According to GGA-PBEsol, AgCdIrH6 in F-43m has a lowest q = 0 optical phonon frequency ν_opt (minus sign if imaginary) of -372.4 cm-1, a direction-averaged optical dielectric constant of 6.562, a long-wavelength refractive index n∞ averaged over polarisation directions of 2.562 and an optical birefringence (extraordinary minus ordinary) of 0.000.

According to MACE-MPA-0 (machine-learned potential), BaZn2Al2 in P4/mmm has a lowest q = 0 optical phonon frequency ν_opt (minus sign if imaginary) of 88.08 cm-1.